DFT results

With r2SCAN, we obtain for the (101) surface of Zr4NbGa3 (I4/mcm) a surface energy per unit area of 1.91 J m⁻². With r2SCAN, we obtain for monoclinic CdCu2SiTeS3 (No. 8) a calculated density of 4.85 g/cm3, an E_compound − E_competing phases of 59 meV/atom and a cohesive energy of 3.58 eV atom⁻¹. With PET-MAD, on structures that it relaxed and DFT didn't, we obtain for the (101) surface of VMn3P4 (Pm) (remark: on the second side of (101), next to Mn and P) a MLIP energy of adjacent coadsorbed H2 fragments (MLIP-relaxed structures) of -0.69 eV. Calculations on a (101)-oriented orthorhombic PrAsTe surface (No. 62) with r2SCAN yield a surface energy per unit area of 0.68 J m⁻². Calculations on triclinic AgTa8Tm7C16 (No. 2) (without spin polarization) with r2SCAN yield a heat of formation of -0.55 eV atom⁻¹. With the study of doping limits (r²SCAN, against HSE06's band edges), we obtain for monoclinic Nb2ZrZnO8 (No. 3) a p-type dopability limit above the valence band edge of 2.41 eV. With r²SCAN+rVV10, we obtain for monoclinic Mo2LaKO8 (No. 12) a net magnetic moment μ of 0.00 Bohr magnetons per atom. With r²SCAN+rVV10, we obtain for Mg2Ga2Se2S3 (P-3m1) a volume of 21.3 A^3/atom. Calculations on the (010) surface of Ca3Ga3Al2 (Cmcm) with r2SCAN yield an Ead (intact CH4, r2SCAN) of -0.16 eV. Calculations on monoclinic Nb4Ru2PdTe12 (No. 12) with r²SCAN+rVV10 yield a calculated density of 7.34 g/cm3, an E_compound − E_competing phases of 37 meV/atom, a cohesive energy of 4.41 eV atom⁻¹ and a total DOS at the Fermi energy of 0.49 per eV per atom. With r²SCAN+rVV10, we obtain for monoclinic Pd2NbTe3 (No. 11) a calculated density of 7.75 g/cm3, an E_compound − E_competing phases of 13 meV/atom, a cohesive energy of 4.33 eV atom⁻¹ and a total DOS at the Fermi energy of 0.47 per eV per atom. Calculations on monoclinic IrK4O5 (No. 5) with r2SCAN yield a heat of formation of -1.32 eV atom⁻¹.